Simulation summary

crystal  symmetry  system  functional  result
CaLa3Se4  Cmmm, No. 65  S-for-Se substitution (S_Se) (next to 2 Ca and 4 La), 1 of 16 replaced  r²SCAN+D3(BJ)  density of states within about 0.4 eV of the Fermi level 0.505 states/eV per atom
CoNi3Rh12  P4/mmm, No. 123  -  rVV10  density of states within about 0.4 eV of the Fermi level 1.450 states/eV per atom; spin polarisation near the Fermi level -4.95 %; largest spin moment on one atom 1.816 μB